Formula & System & Theory & Minimum C-Ge-N angle [°] & Widest C–Ge–N angle [°] & N–Ge–N interatomic angle [°] \\
\hline
gaseous GeMe3(Me-amd) & name: (N,N'-dimethylacetamidinato)trimethylgermane & ωB97X-D3(BJ) & 83 & 158 & 54 \\